Computed values

## Co3N (space group P6_322, no. 182), -0.75% isotropic strain within the (11-20) plane
PBEsol results
V/N: 9 Å^3/atom

## CdZn3O4 (space group Amm2)
PBEsol+D3(BJ) results
V/N: 13 Å^3/atom

## TaTiCN (space group P31m, no. 157)
r2SCAN results
V/N: 11 Å^3/atom

## Ga2In2TeSeS2 (space group Cm, no. 8)
r2SCAN+D3(BJ) results
V/N: 27 Å^3/atom